First-principles data

formula, symmetry, system, functional, remark, formation energy [eV]
Zr2TiSn2Se10, P3m1, "neutral Sn vacancy (site 2 of 2), supercell size: 45 atoms, reference: pure elements", r2SCAN+rVV10+SOC, doubtful: it includes the strain energy of another functional's geometry, 3.0
Mn6CN2, P-31m, "neutral Mn vacancy, supercell size: 27 atoms, reference: pure elements", MACE-MPA-0 (machine-learned potential), -, 1.3
Sn2Pt2S3Se5, P3m1, "neutral Sn vacancy (site 2 of 2), 48-atom cell, from the pure elements", r2SCAN+rVV10, -, 4.5
Pd5Sn, R32, "neutral H interstitial, 24-atom supercell, Sn-rich conditions", HSE, doubtful: it includes the strain energy of another functional's geometry, -0.2
Ti4Nb3Pd, Pmmm, "neutral Nb vacancy (8-fold site), supercell size: 32 atoms, reference: pure elements", vdW-DF2, doubtful: it includes the strain energy of another functional's geometry, 1.0
ordered Ga0.75Al0.25As0.5Sb0.5, C2, "neutral Al-on-Sb antisite, supercell size: 48 atoms, reference: pure elements", HSE, doubtful, 2.3
Ga7P3As4, Imm2, "neutral As vacancy (site 2 of 4), 28-atom cell, from the pure elements", HSE, doubtful: it includes the strain energy of another functional's geometry, 3.4
La5In3, C2/c, "neutral In vacancy (next to 2 In and 8 La), 32-atom cell, La-rich", r²SCAN, -, 0.8